Formula & System & Functional & Remark & ⟨dNN⟩ around I [angstrom] & Shortest bond length around I [angstrom] & Longest bond length around I [angstrom] & off-centre displacement of iodine [angstrom] & Average first-shell distance around the replaced atom in the undoped lattice [angstrom] \\
\hline
InGaZnO₄ (space group R3m) doped with 3.1×10²¹ cm⁻³ I on 6.25% of the O sites & crystal with Ga and Zn in separate layers, periodic array of neutral dopants, site beside 1 Ga and 3 Zn, at the undoped r2SCAN lattice, site symmetry 3m & DFT-r2SCAN & not checked against measurements; the structure may be peculiar to so small a cell & 2.474 & 2.453 & 2.535 & 0.32 & 1.988 \\